transition-state theory on ωB97M-V//r2SCAN+rVV10 predicts that the reaction O-H* + HfCp2Cl2 → O-Hf(C5H5)2Cl* + HCl (HfCp2Cl2 = dichlorobis(cyclopentadienyl)hafnium) at a full inhibitor layer of acetic acid (bound by AcOH + OH* → C2H3O2* + H2O; 3.4 per nm²) on non-crystalline SiO2 with 4.1 surface OH groups per square nanometer (in-plane cell area 1.45 nm², pressure of the gas 10 Pa) (remark: not checked against measurements; a spectator ligand has slipped on or left its metal; an unconfirmed saddle; one patch of a glass that a learned potential made; the slab has a lower form; with estimated vibrations) has a log10(r_net / s⁻¹) per site at 150 °C, competing reactions neglected of -23.9, a log10(r_net / s⁻¹) per site at 250 °C, competing reactions neglected of -20.0 and a log10(r_net / s⁻¹) per site at 350 °C, competing reactions neglected of -17.3.
transition-state theory on HSE06-D3(BJ)//r2SCAN+rVV10 predicts that the reaction [C6H5S]* + HfCl4 → Cl* + [C6H5S]HfCl3 at a full inhibitor layer of benzenethiol (bound by PhSH + NH2* → C6H5S* + NH3; 3.4 per nm²), less one molecule per cell, on a-Si3N4 slab terminated by NH2 (4.3 nm⁻²) and NH (4.3 nm⁻²) (in-plane cell area 1.16 nm², pressure of the gas 10 Pa) (remark: not checked against measurements; an unconfirmed saddle; its edge-sharing tetrahedra may be unusually reactive; one patch of a glass that a learned potential made; the slab has a lower form; with estimated vibrations) has a log10(r_net / s⁻¹) per site at 150 °C, competing reactions neglected of -10.5, a log10(r_net / s⁻¹) per site at 250 °C, competing reactions neglected of -6.2 and a log10(r_net / s⁻¹) per site at 350 °C, competing reactions neglected of -5.1.
transition-state theory on rev-vdW-DF2//r2SCAN+rVV10 predicts that the reaction [C4H7O2]* + HfCl4 → Cl* + [C4H7O2]HfCl3* at a full inhibitor layer of butanoic acid (bound by nPrCOOH → C4H7O2* + ½ H2; 6.3 per nm²) on bare (0001) face of ruthenium (in-plane cell area 1.57 nm², pressure of the gas 10 Pa) (remark: not checked against measurements; from a constrained structure, not a true saddle; the final products' energy is unknown; with estimated vibrations) has a log10(r_net / s⁻¹) per site at 150 °C, competing reactions neglected of -48.3, a log10(r_net / s⁻¹) per site at 250 °C, competing reactions neglected of -39.2 and a log10(r_net / s⁻¹) per site at 350 °C, competing reactions neglected of -33.0.